1. MgAu$_{14}$Al in #123, Pt$_\text{Au}$ defect (site 4 of 5), 1 in every 28 substituted: GGA-PBEsol density of states within about 0.4 eV of the Fermi energy 0.325 states/eV per atom